crystal; functional; remark; result
amorphous Ge24As14Sb6Te56 (at.%); r2SCAN+rVV10; a learned potential made the glass; "dens. 5.345 g/cm³; Young's modulus 22.262 GPa; average atomic coordination 2.720; average distance between bonded atoms 2.663 Å; ΔEf 0.055 eV atom⁻¹"
amorphous Ge15S40Te29Se16; r2SCAN+rVV10; a learned potential made the glass; "mean Born charge of Ge 2.78 e; mean Born charge of S -1.28 e; mean Born charge of Se -0.77 e; mean Born charge of Te 0.80 e"
amorphous Sb43S57 (at.%); r2SCAN+rVV10; a learned potential made the glass; "harmonic vibrational heat capacity per unit mass at 100 K 0.224 J/g·K; harmonic vibrational heat capacity per unit mass at 150 K 0.276 J/g·K; harmonic vibrational heat capacity per unit mass at 200 K 0.304 J/g·K; harmonic vibrational heat capacity per unit mass at 250 K 0.319 J/g·K; harmonic vibrational heat capacity per unit mass at room temperature 0.329 J/g·K; harmonic vibrational heat capacity per unit mass at 400 K 0.339 J/g·K"
amorphous Al2O3–Y2O3 (60 mol% Al2O3, 40 mol% Y2O3); r2SCAN+rVV10; a learned potential made the glass; mass density ρm 4.04 g/cm³